Calculated properties

formula & symmetry & method & result \\
\hline
Sc3NTe3 & P2_1/c & r²SCAN & NN Sc–N separation 2.07 angstrom; NN Sc–Te separation 2.89 angstrom \\
C20H20Cl2CoN4O10 & P-1 & r2SCAN+rVV10 shifted to the HSE06 gap & long-wavelength refractive index 1.70; optical permittivity ε_opt 2.91; refractive index at a wavelength of 589 nm 1.74; birefringence Δn at long wavelengths 0.317; 589 nm birefringence 0.353; Vd 30 \\
C3H6N6O5 & P2_1/c & r2SCAN+rVV10 & formation energy from the elements -0.3 eV/atom \\
Co6CuGa5 & Immm & r²SCAN & NN Co–Ga separation 2.44 angstrom; NN Co–Cu separation 2.49 angstrom \\
Rb3Ac3HfO8 & R-3m & r²SCAN & zz component of the Rb electric-field-gradient tensor in its principal axis system -9.20 ×10²¹ V/m²; EFG asymmetry parameter η at the Rb site 0.22; modulus of the rubidium nuclear quadrupole coupling e²Qq/h 29.7 MHz; highest Rb NQR frequency 15.0 MHz; zz component of the Ac electric-field-gradient tensor in its principal axis system 61.7 ×10²¹ V/m²; EFG asymmetry parameter η at the Ac site 0.42 \\
HfNiRhZn & F-43m & r²SCAN & n(Zn 3d) per atom summed over filled states 9.9; Zn 3d-band center vs. EF (occupied states) -7.30 eV \\
PtCuAl & C2/m & r²SCAN & reflectance at a wavelength of 450 nm 48 %; reflectance at a wavelength of 550 nm 51 %; reflectance at a wavelength of 633 nm 65 %; reflectance at a wavelength of 650 nm 67 % \\
LaAuGa4 & P21/m & r²SCAN & small-sphere absorption in water over the 400–700 nm range 13 μm²/μm³; small-sphere absorption in water over the 700–1350 nm range 3.7 μm²/μm³ \\